Simulation summary

## Li3Cu2AlSi2S8 [P2_1]
hybrid DFT (HSE06) results
formation energy per atom: -1.0 eV per atom

## Hf2RuOs [Fm-3m]
DFT (r2SCAN) results
volume per atom: 17 Å³/atom

## Ca3CdO4 [P2/c]
DFT (r2SCAN) results
formation energy per atom: -2.7 eV per atom

## BaCd18Zn17Se36 [I-42m]
HSEsol results
formation energy per atom: -0.8 eV per atom